First-principles data

When a shorted capacitor of polar (Pca21) Hf0.5Zr0.5O2 (001) between Ti-ended TiN(111) electrodes (8 cation planes thick, ordered alloy, rock-salt TiN strained to fit the film, abrupt single-domain model, polarization counted from cubic fluorite, polarized from bottom to top, with one added H atom in the top electrode, one per 79 Å², neutral cell) is calculated with RPBE on r2SCAN+rVV10 geometries (remark: not checked against measurements; the film became distorted at an interface), the formation energy of the added H (relative to H2 at 0 K, uncorrected) is 2.17 eV.